Calculated properties

According to r2SCAN meta-GGA, Fe₃WSi₂ (No. 123) (remark: doubtful: two programs disagree under PBEsol) has a real refractive index (589 nm) of 4.508, a k (589 nm) of 3.022 and a k (193 nm) of 2.076.

At the r2SCAN meta-GGA level, GaAg₆In (No. 123) (remark: doubtful) shows a real refractive index (589 nm) of 0.615 and a k (193 nm) of 1.442.

According to r2SCAN meta-GGA, Pd₄W (No. 87) (remark: doubtful: two programs disagree under PBEsol) has a real refractive index (589 nm) of 5.113.

At the DFT (PBEsol) level, a tantalum-for-tungsten substitution (site 1 of 2) in WMn₃O₆ (No. 148) (1 of 4 replaced) (remark: not the ground state) shows a real refractive index (589 nm) of 2.026 and a real refractive index (193 nm) of 2.069.

At the r2SCAN meta-GGA level, RuCrV₆ (No. 123) (remark: doubtful: two programs disagree under PBEsol) shows a real refractive index (589 nm) of 3.896, a k (589 nm) of 4.102, a real refractive index (193 nm) of 0.742 and a k (193 nm) of 2.514.

At the DFT (PBEsol) level, Fe₆WMoSi₄ (No. 139) (remark: doubtful: two programs disagree under PBEsol) shows a real refractive index (589 nm) of 3.800, a k (589 nm) of 3.437 and a k (193 nm) of 2.032.

According to r2SCAN meta-GGA, VMnNiGa (F-43m) (remark: doubtful: two programs disagree under PBEsol) has a real refractive index (589 nm) of 4.789 and a k (589 nm) of 2.711.

At the DFT (PBEsol) level, Ni7AgAu4In4 (P-43m) (remark: doubtful) shows a real refractive index (589 nm) of 2.386 and a real refractive index (193 nm) of 1.445.

According to r2SCAN meta-GGA, Ca₄GeTe₃S₂ (No. 1) (remark: doubtful: two programs disagree under PBEsol) has a real refractive index (589 nm) of 3.009.

At the DFT (PBEsol) level, Sr₂GeAs₂ (No. 14) (remark: doubtful) shows a real refractive index (589 nm) of 3.843.

According to r2SCAN meta-GGA, SnCuNiSc (No. 216) (remark: doubtful) has a real refractive index (589 nm) of 2.929.

According to SCAN+rVV10, Pb₂Sn₂Ir (No. 30) (remark: doubtful) has a real refractive index (589 nm) of 3.249 and a k (589 nm) of 3.771.

At the r2SCAN meta-GGA level, rock-salt VN (Fm-3m) shows a real refractive index (589 nm) of 0.762 and a real refractive index (193 nm) of 2.623.

According to rev-vdW-DF2, CaSnGeP2 (R3m) (remark: doubtful) has a real refractive index (589 nm) of 4.677.